When Li3IrAs6 in R-3c is calculated with r2SCAN+D4, the density is 5.65 g/cm³, the energy relative to the most stable decomposition products is 245 meV per atom and the D(EF) is 0.04 per eV per atom.

We ran a learned potential, quasi-harmonic to first order, on a structure that the potential relaxed and DFT didn't on Tm2Hg4CdZn in P4/mmm and found that its orientationally averaged coefficient of linear thermal expansion α at 300 K from a machine-learned interatomic potential is 20.8 10⁻⁶/K, its thermodynamic Grüneisen parameter at 300 K computed with a machine-learned interatomic potential is 2.53, its MLIP-predicted isochoric thermal pressure coefficient at 300 K is 4.89 MPa/K, its a-axis CTE at 300 K (MLIP) is 21.3 10⁻⁶/K, its MLIP-predicted axial thermal expansion coefficient αb at 300 K is 21.3 10⁻⁶/K and its αc (300 K, MLIP) is 19.9 10⁻⁶/K.

When In₃Si₂H₂S₃ in P2₁/m, #11 is calculated with a fit to the RPA's screening (on r2SCAN's bands), the inverse screening length is 1.17 Å⁻¹.

We ran r2SCAN meta-GGA on Li2CaZrS4 in C2 and found that its total magnetic moment per atom is 0.00 μB per atom.

We ran rev-vdW-DF2 on Hf₂IrSi in Amm2, #38 and found that its energy relative to the most stable decomposition products is 62 meV per atom and its D(EF) is 0.58 per eV per atom.

When Se₆Br₂ in C2, #5 is calculated with r2SCAN+rVV10, the volume is 28.5 Å³/atom.

We ran PBEsol with the coupling to phonons on Nb2TcB2 in P4/mbm and found that its electronic heat capacity coefficient γel is 7.80 mJ/(mol K²).

When KMoO₃F in Pnma, #62 is calculated with GGA-PBEsol, the total magnetic moment per atom is 0.00 μB per atom.

We ran r2SCAN+rVV10 on Tl3I2Br in Cmmm and found that its splitting between the top two valence bands at the VBM is 0.11 eV, its smallest vertical gap to the next band up among states near the conduction band edge is 0.65 eV and its minimum energy spacing between the highest and second-highest valence bands near the band edge is 0.09 eV.

We ran LAK on NaZnP in P63/mmc and found that its density is 3.25 g/cm³.

When ThGeO4 in I41/amd is calculated with an independent-particle absorption spectrum (r2SCAN, shifted to HSE06's gap) (remark: by direct transitions alone, 0.28 eV above the indirect gap), the absorption onset (α = 1 μm⁻¹) is 6.10 eV.

When SrTaN2 in P63/mmc is calculated with anisotropic Eliashberg theory in PBEsol, the Tc obtained by solving the anisotropic Eliashberg equations is 9.3 K.

When C54 RuAl₂ is calculated with r2SCAN+rVV10, the volume is 13.7 Å³/atom.

When Ba₂NF in R3̄m, #166 (gap: own, wavelength: 589, thickness: 500) is calculated with r2SCAN+rVV10 with independent particles and r2SCAN+rVV10's gap, at long wavelengths, the n(0) (IPA) is 2.32 and the long-wavelength birefringence in the independent-particle approximation is 0.003.

When Sn₂SeS in Pmc2₁, #26 is calculated with r2SCAN meta-GGA, the electron density-of-states effective mass is 0.45 m0, the minimum directional electron effective mass is 0.15 m0, the maximum directional electron effective mass is 0.53 m0, the splitting between the lowest and next conduction bands at the conduction band minimum is 0.84 eV, the hole DOS mass is 0.63 m0 and the mh* along the lightest direction is 0.18 m0.

We ran linear response in PBEsol on CuTiS₂ in R3m, #160 and found that its electron-phonon coupling strength is 0.63.